{"formula": "InGaZnO4 (amorphous, low density, 4.75 g/cm³)", "case": "O atom (neighbours Ga at 1.82 Å (which has 4 O), Ga at 1.88 Å (4 O), In at 2.22 Å (4 O); 4.44 Å from the defect) at interstitial H (charge 0; as a hydroxyl; nearest metals Ga at 2.4 Å, Zn at 2.6 Å, In at 2.7 Å, Ga at 3.2 Å and Zn at 3.2 Å)", "xc": "DFT-r2SCAN", "remark": "a learned potential made the glass; it may ionize in a larger cell", "atomic s spin population ρs in the PAW sphere [electrons]": 0.008, "p-projected spin density integrated over the atomic PAW sphere [electrons]": 0.028}